Calculated properties

r2SCAN meta-GGA predicts that sulfur substituted for molybdenum at the (112)[1-10] symmetrical tilt grain boundary in C11b-structured MoSi2 (energetically preferred site, 0.82 nm² of boundary area per solute atom) has a solute-to-nearest-Si distance for the S solute of 2.34 angstrom, a solute-to-nearest-Mo distance for the S solute of 2.56 angstrom and a V_Vor(S solute) of 16.5 Å³.
RPBE//rev-vdW-DF2 predicts that the elementary step *BF → *B + *F on Rh(211) has an intrinsic activation energy of the surface step, from the adsorbed reactant of 1.67 eV.
HSE06-D3(BJ)//r2SCAN+rVV10 gives MoCl5 adsorbed on a full inhibitor layer of hexafluoroacetylacetone (enol) (bound by Hhfac + OH* → C5HO2F6* + H2O; 2.7 per nm²) on amorphous Al2O3 film surface with an areal OH density of 7.2/nm² (simulation cell cross-section 1.11 nm²) (remark: not checked against measurements; one patch of a glass that a learned potential made; the slab has a lower form) an energy of molecular adsorption, with negative values meaning bound of -0.46 eV.
LDA on PBEsol geometries gives P randomly substituted for Co in Co [P6_3/mmc, no. 194] (concentration of 3.1 per 100 lattice sites, magnetic moments initialized parallel) a magnetic moment magnitude averaged over atoms of 1.40 Bohr magnetons and a maximum magnitude of the on-site magnetic moment of 1.53 Bohr magnetons.